DFT results

## Si: the Si(001) surface with 4 Ge added, structure 698513
PBEsol results
relative energy (starting structure = 0): -0.75 eV